Calculations on a sheet of Sc2CF2 [P-3m1] (1 layer) with rVV10 yield a conduction band minimum below the vacuum level of 4.09 eV.
With HSE06, we obtain for the (1 0 0) facet of Be4CdTe5 [I-4m2, No. 119] (8.1 Å film) a conduction band minimum below the vacuum level of 3.26 eV.
Calculations on a sheet of HfSn4SSe9 [Cm] (1 layer) with rVV10 (remark: doubtful) yield a conduction band minimum below the vacuum level of 5.76 eV.
Calculations on the (1 1 0) facet of triclinic copper tungstate (10.3 Å film) with HISS (remark: not the ground state; doubtful: this k-mesh is coarse for a metal) yield a conduction band minimum below the vacuum level of 4.75 eV.
With HSE06, we obtain for the (0001) facet of AmCl3 (americium(III) chloride) [P6_3/m, No. 176] (4.1 Å film) (remark: doubtful) a conduction band minimum below the vacuum level of 5.32 eV.
With PBEsol, we obtain for the (10-10) facet of Cs2PbF6 [P-3m1, No. 164] (11.1 Å film) a conduction band minimum below the vacuum level of 3.69 eV.
With rVV10, we obtain for a nanosheet of AsSBr [P2_1/m, No. 11] (2 layers) a conduction band minimum below the vacuum level of 5.09 eV.
Calculations on the (11-20) facet of InGa3PAs3 [R3m, No. 160] (8.1 Å film) with r²SCAN yield a conduction band minimum below the vacuum level of 3.87 eV.
Calculations on the (11-20) surface of Cd4ZnSSe4 [R3m] (8.4 Å film) with PBEsol yield a conduction band minimum below the vacuum level of 4.28 eV.
With PBEsol, we obtain for the (0 1 0) facet of InAl4As2Sb3 [Cm, No. 8] (8.5 Å film) a conduction band minimum below the vacuum level of 4.19 eV.
Calculations on the (0 1 0) facet of Mg2Zn2Se3Te [Cm, No. 8] (10.4 Å film) with r2SCAN+D3(BJ) yield a conduction band minimum below the vacuum level of 3.27 eV.
With PBEsol, we obtain for the (100) surface of Ba2MgBi2 [Cmc21] (9.9 Å film) a conduction band minimum below the vacuum level of 3.03 eV.
Calculations on the (010) surface of NbVO5 [P21/m] (9.2 Å film) with r²SCAN yield a conduction band minimum below the vacuum level of 5.15 eV.
Calculations on the (11-20) facet of KScS2 [R-3m, No. 166] (7.6 Å film) with PBEsol yield a conduction band minimum below the vacuum level of 2.64 eV.
With HISS, we obtain for the (11-20) facet of Cs2K2HgSb2 [R-3m, No. 166] (6.1 Å film) a conduction band minimum below the vacuum level of 1.44 eV.
Calculations on a nanosheet of Sn2HfF8 [C2/m, No. 12] (2 layers) with MS-PBEl yield a conduction band minimum below the vacuum level of 1.88 eV.
Calculations on the (0 1 0) facet of HgZn2SSe2 [Cm, No. 8] (6.0 Å film) with HSE06 yield a conduction band minimum below the vacuum level of 3.79 eV.
Calculations on the (1 1 0) facet of FrRbMnF6 [F-43m, No. 216] (6.3 Å film) with HISS yield a conduction band minimum below the vacuum level of 3.39 eV.
With PBEsol+D3(BJ), we obtain for the (001) surface of KCN [Pmmn] (21.1 Å film) a conduction band minimum below the vacuum level of 1.83 eV.
With rev-vdW-DF2, we obtain for a nanosheet of WMoO6 [Pm, No. 6] (2 layers) (remark: doubtful) a conduction band minimum below the vacuum level of 7.21 eV.
With PBEsol, we obtain for the (1 0 0) facet of AgCuIn2Se4 [I-42m, No. 121] (14.8 Å film) a conduction band minimum below the vacuum level of 5.33 eV.
Calculations on a sheet of Mo3S5Te [Cm] (1 layer) with r2SCAN-L (remark: doubtful) yield a conduction band minimum below the vacuum level of 3.66 eV.
Calculations on the (100) surface of ZnP2 [Pna21] (4.6 Å film) with PBEsol yield a conduction band minimum below the vacuum level of 3.59 eV.
Calculations on the (1 0 0) facet of Fr4TlBr5 [I4, No. 79] (11.3 Å film) with r²SCAN yield a conduction band minimum below the vacuum level of 1.12 eV.